amorphous In-Ga oxide (In:Ga = 1:5), O atom (bonded to 2 In and 2 Ga at 1.88 to 2.42 Å), defect-free, quenched sample 6 / LAK on r²SCAN geometries (remark: such values missed their lab check; a learned potential made the glass) / quadrupole coupling C_Q of ¹⁷O 3.37 MHz
amorphous InGaZnO4 of low density (5.53 g/cm³), O atom (bonded to 2 In and 1 Ga; 3.63 Å from the defect) at interstitial H (charge +1; as a hydroxyl; nearest metals In at 2.7 Å, In at 2.8 Å, In at 3.0 Å, Ga at 3.2 Å and Ga at 3.3 Å) / r2SCAN (remark: such values missed their lab check; a learned potential made the glass; includes a lasting rearrangement of the glass) / quadrupole coupling C_Q of ¹⁷O 4.97 MHz / field-gradient asymmetry η 0.36
amorphous In-Ga-Zn oxide (In:Ga:Zn = 3:2:1), O atom (neighbours In at 2.04 Å (which has 6 O), In at 2.07 Å (5 O), In at 2.12 Å (6 O); 2.58 Å from the defect) at an O vacancy (charge 0; the missing O was bonded to 3 In and 1 Ga; nearest metals Ga at 1.6 Å, In at 2.0 Å, In at 2.6 Å, In at 2.6 Å and In at 3.6 Å) / HSE06 on r²SCAN geometries (remark: such values missed their lab check; a learned potential made the glass) / quadrupole coupling C_Q of ¹⁷O 5.33 MHz / field-gradient asymmetry η 0.12
amorphous In-Zn mixed oxide with a molar In-to-Zn ratio of 2:1, O atom (bonded to 4 In at 2.11 to 2.33 Å), defect-free, melt-quenched sample 3 / LAK on r²SCAN geometries (remark: such values missed their lab check; a learned potential made the glass; the sign means little, as η is near 1) / quadrupole coupling C_Q of ¹⁷O -2.09 MHz
amorphous Ga-Zn mixed oxide with a molar Ga-to-Zn ratio of 1:2, O atom (neighbours Zn at 1.89 Å (which has 4 O), Zn at 1.91 Å (4 O), Zn at 2.00 Å (3 O), Zn at 2.04 Å (4 O); 3.69 Å from the defect) at an O vacancy holding one H (charge -1; as H on metal; the missing O was bonded to 1 Ga and 3 Zn; nearest metals Ga at 1.8 Å, Zn at 2.1 Å, Zn at 2.2 Å, Zn at 2.8 Å and Zn at 3.2 Å) / r2SCAN (remark: such values missed their lab check; a learned potential made the glass; metals trap two of the electrons, and in HSE06 such forms are almost never as stable as charge +1; the sign means little, as η is near 1) / quadrupole coupling C_Q of ¹⁷O -2.05 MHz / field-gradient asymmetry η 0.95
a-Ga2O3, O atom (bonded to 3 Ga; 3.34 Å from the defect) at interstitial H (charge +1; as a hydroxyl; nearest metals Ga at 2.3 Å, Ga at 2.4 Å, Ga at 2.7 Å, Ga at 2.7 Å and Ga at 3.0 Å) / HSE06 on r²SCAN geometries (remark: such values missed their lab check; a learned potential made the glass) / quadrupole coupling C_Q of ¹⁷O 5.80 MHz
amorphous In-Ga mixed oxide with a molar In-to-Ga ratio of 1:1, O atom (bonded to 2 In and 1 Ga at 1.91 to 2.12 Å) (the higher in coupling of 2 such), defect-free, melt-quenched sample 8 / r²SCAN with semicore states (remark: such values missed their lab check; a learned potential made the glass; the sign means little, as η is near 1) / quadrupole coupling C_Q of ¹⁷O 3.90 MHz
amorphous Ga-Zn mixed oxide with a molar Ga-to-Zn ratio of 2:1, O atom (bonded to 2 Ga and 1 Zn; 3.46 Å from the defect) at interstitial H (charge -1; as a hydroxyl; nearest metals Ga at 2.2 Å, Ga at 2.2 Å, Zn at 2.4 Å, Ga at 2.9 Å and Ga at 3.1 Å) / HSE06 on r²SCAN geometries (remark: such values missed their lab check; a learned potential made the glass; metals trap two of the electrons) / quadrupole coupling C_Q of ¹⁷O 4.87 MHz
a-InGaZnO (In:Ga:Zn = 1:4:1), O atom (bonded to 2 In and 1 Zn; 3.17 Å from the defect) at an O vacancy (charge +2; the missing O was bonded to 1 In, 1 Ga and 1 Zn; nearest metals Ga at 2.4 Å, Zn at 2.6 Å, In at 2.6 Å, Ga at 2.8 Å and Ga at 2.9 Å) / LAK on r²SCAN geometries (remark: such values missed their lab check; a learned potential made the glass) / quadrupole coupling C_Q of ¹⁷O 4.34 MHz
amorphous Ga-Zn mixed oxide with a molar Ga-to-Zn ratio of 5:1, O atom (bonded to 3 Ga; 2.59 Å from the defect) at interstitial H (charge -1; as H on metal; nearest metals Ga at 1.7 Å, Zn at 1.7 Å, Ga at 3.0 Å, Ga at 3.1 Å and Ga at 3.2 Å) / LAK on r²SCAN geometries (remark: such values missed their lab check; a learned potential made the glass; usually not the lowest form at this charge; includes a lasting rearrangement of the glass) / quadrupole coupling C_Q of ¹⁷O -2.81 MHz
amorphous In-Ga-Zn oxide (In:Ga:Zn = 1:1:4), O atom (bonded to 2 In and 2 Zn; 3.44 Å from the defect) at an O vacancy (charge 0; the missing O was bonded to 2 In and 2 Zn; nearest metals In at 1.5 Å, Zn at 1.8 Å, Zn at 2.2 Å, Ga at 3.0 Å and In at 3.1 Å) / LAK on r²SCAN geometries (remark: such values missed their lab check; a learned potential made the glass) / quadrupole coupling C_Q of ¹⁷O -3.97 MHz
amorphous In-Zn oxide (In:Zn = 1:5), O atom (bonded to 1 In and 2 Zn; 1.49 Å from the defect) at an O vacancy holding two H (charge +2; as one H on metal and a hydroxyl; the missing O was bonded to 2 In and 2 Zn; nearest metals Zn at 1.9 Å, Zn at 1.9 Å, In at 2.6 Å, In at 2.9 Å and Zn at 3.3 Å) / LAK on r²SCAN geometries (remark: such values missed their lab check; a learned potential made the glass) / quadrupole coupling C_Q of ¹⁷O 1.70 MHz
amorphous Ga-Zn mixed oxide with a molar Ga-to-Zn ratio of 1:1, O atom (bonded to 1 Ga and 3 Zn at 1.80 to 2.22 Å), defect-free, melt-quenched sample 5 / r²SCAN with semicore states (remark: such values missed their lab check; a learned potential made the glass) / quadrupole coupling C_Q of ¹⁷O -3.18 MHz
a-InGaZnO (In:Ga:Zn = 1:3:6), O atom (bonded to 2 Ga and 1 Zn; 2.62 Å from the defect) at interstitial H (charge -1; as H on metal; nearest metals Zn at 1.6 Å, Zn at 1.7 Å, Zn at 2.8 Å, Zn at 2.8 Å and Ga at 2.9 Å) / HSE06 on r²SCAN geometries (remark: such values missed their lab check; a learned potential made the glass; usually not the lowest form at this charge; includes a lasting rearrangement of the glass) / quadrupole coupling C_Q of ¹⁷O 6.04 MHz
a-InGaZnO (In:Ga:Zn = 2:1:3), O atom (bonded to 2 In and 2 Zn; 2.52 Å from the defect) at interstitial H (charge -1; as a hydroxyl; nearest metals Zn at 2.1 Å, Zn at 2.3 Å, Zn at 2.4 Å, In at 2.5 Å and In at 2.7 Å) / r2SCAN (remark: such values missed their lab check; a learned potential made the glass; the structure isn't a minimum in HSE06; metals trap two of the electrons, and in HSE06 such forms are almost never as stable as charge +1; includes a lasting rearrangement of the glass) / quadrupole coupling C_Q of ¹⁷O 3.17 MHz / field-gradient asymmetry η 0.03
amorphous In-Zn mixed oxide with a molar In-to-Zn ratio of 1:3, O atom (bonded to 4 Zn; 3.01 Å from the defect) at interstitial H (charge -1; as H on metal; nearest metals Zn at 1.6 Å, Zn at 1.9 Å, In at 2.2 Å, Zn at 3.0 Å and Zn at 3.1 Å) / HSE06 on r²SCAN geometries (remark: such values missed their lab check; a learned potential made the glass; usually not the lowest form at this charge) / quadrupole coupling C_Q of ¹⁷O -1.92 MHz
amorphous In-Ga mixed oxide with a molar In-to-Ga ratio of 2:1, O atom (bonded to 2 In and 2 Ga; 2.93 Å from the defect) at an O vacancy holding one H (charge +1; as H on metal; the missing O was bonded to 4 In; nearest metals In at 2.2 Å, In at 2.2 Å, In at 2.5 Å, In at 2.6 Å and Ga at 3.6 Å) / LAK on r²SCAN geometries (remark: such values missed their lab check; a learned potential made the glass) / quadrupole coupling C_Q of ¹⁷O 3.09 MHz
amorphous In-Ga oxide (In:Ga = 1:2), O atom (bonded to 1 In and 2 Ga; 2.43 Å from the defect) at an O vacancy holding two H (charge +2; as one H on metal and a hydroxyl; the missing O was bonded to 1 In and 2 Ga; nearest metals Ga at 1.9 Å, In at 2.2 Å, Ga at 2.5 Å, Ga at 2.8 Å and Ga at 3.6 Å) / r2SCAN (remark: such values missed their lab check; a learned potential made the glass) / quadrupole coupling C_Q of ¹⁷O -3.29 MHz / field-gradient asymmetry η 0.83
amorphous In-Ga-Zn oxide (In:Ga:Zn = 2:1:1), O atom (bonded to 1 In, 1 Ga and 1 Zn; 2.93 Å from the defect) at an O vacancy with one H 2.3 Å away (charge -1; as H on metal; the missing O was bonded to 1 In and 2 Ga; the metals nearest to the vacant site are Ga at 1.7 Å, In at 1.7 Å, Ga at 2.2 Å, Zn at 3.2 Å and In at 3.2 Å) / HSE06 on r²SCAN geometries (remark: such values missed their lab check; a learned potential made the glass; it may ionize in a larger cell; metals trap two of the electrons, and in HSE06 such forms are almost never as stable as charge +1) / quadrupole coupling C_Q of ¹⁷O 6.22 MHz
a-InGaZnO (In:Ga:Zn = 1:1:2), O atom (bonded to 1 In, 1 Ga and 2 Zn; 3.05 Å from the defect) at an O vacancy holding one H (charge -1; as H on metal; the missing O was bonded to 1 In, 1 Ga and 2 Zn; nearest metals In at 2.0 Å, Zn at 2.0 Å, Zn at 2.1 Å, Ga at 2.2 Å and Zn at 3.4 Å) / LAK on r²SCAN geometries (remark: such values missed their lab check; a learned potential made the glass; metals trap two of the electrons, and in HSE06 such forms are almost never as stable as charge +1) / quadrupole coupling C_Q of ¹⁷O -1.35 MHz
a-InGaZnO (In:Ga:Zn = 4:1:1), O atom (bonded to 3 In and 1 Zn; 3.57 Å from the defect) at an O vacancy holding one H (charge +1; as H on metal; the missing O was bonded to 2 In and 1 Ga; nearest metals Ga at 1.7 Å, In at 2.4 Å, In at 2.6 Å, In at 3.3 Å and In at 3.6 Å) / r2SCAN (remark: such values missed their lab check; a learned potential made the glass) / quadrupole coupling C_Q of ¹⁷O -0.75 MHz / field-gradient asymmetry η 0.86
a-InGaZnO (In:Ga:Zn = 1:2:1), O atom (bonded to 2 Ga and 1 Zn at 1.84 to 1.94 Å), defect-free, melt-quenched sample 5 / r²SCAN with semicore states (remark: such values missed their lab check; a learned potential made the glass) / quadrupole coupling C_Q of ¹⁷O 6.09 MHz
a-InGaZnO (In:Ga:Zn = 5:1:6), O atom (bonded to 2 In and 1 Zn; 3.33 Å from the defect) at an O vacancy (charge +2; the missing O was bonded to 4 Zn; nearest metals Zn at 2.5 Å, Zn at 2.6 Å, Zn at 2.6 Å, Zn at 2.9 Å and Zn at 3.0 Å) / HSE06 on r²SCAN geometries (remark: such values missed their lab check; a learned potential made the glass) / quadrupole coupling C_Q of ¹⁷O 5.12 MHz
a-InGaZnO (In:Ga:Zn = 3:1:1), O atom (bonded to 4 In at 2.09 to 2.28 Å), defect-free, melt-quenched sample 5 / LAK on r²SCAN geometries (remark: such values missed their lab check; a learned potential made the glass) / quadrupole coupling C_Q of ¹⁷O -1.20 MHz